Computed values

[r²SCAN] NaHgF3 [R3c], neutral Na vacancy (V_Na), periodic cell with 40 atoms (remark: doubtful: a missing or small moment may come from starting with too little spin, or none): calculated max. energy gap near E_F = 1.957 eV